First-principles data

AuPb3 (I-42m, #121); r²SCAN; lightness (L*) 88; a* value 1; CIELAB b* 1; C*_ab 1
ScGaGe2 (I4/mmm, #139); r²SCAN; lightness (L*) 87; a* value 0.00; CIELAB b* -2; C*_ab 2
Zr5Mn (Cmmm, #65); r²SCAN; lightness (L*) 81; a* value 0.00; CIELAB b* -1; C*_ab 1
BaGe3 (P63/mmc, #194); r²SCAN; lightness (L*) 78; a* value -1; CIELAB b* -1; C*_ab 1
La2PdPt3Ga4 (P-4m2, #115); r²SCAN; lightness (L*) 77; a* value 3; CIELAB b* 7; C*_ab 8
CaLa2Pt2 (P4/mbm, #127); r²SCAN; lightness (L*) 72; a* value 9; CIELAB b* 6; C*_ab 10
Cu6In (R-3, #148); r²SCAN; lightness (L*) 85; a* value 5; CIELAB b* 14; C*_ab 15
ScHfAs2 (R-3m); r²SCAN; lightness (L*) 66; a* value 0.00; CIELAB b* -5; C*_ab 5
Ag4AuZn10 (C2/m, #12); r²SCAN; lightness (L*) 89; a* value 5; CIELAB b* 3; C*_ab 6
Zr2Ta2Ru (I4/mmm, #139); r²SCAN; lightness (L*) 80; a* value -2; CIELAB b* 3; C*_ab 4
WIr (P4/mmm); r²SCAN; lightness (L*) 80; a* value 2; CIELAB b* -4; C*_ab 4
Nb8Pd (I4/mmm, #139); r²SCAN; lightness (L*) 83; a* value 0.00; CIELAB b* 5; C*_ab 5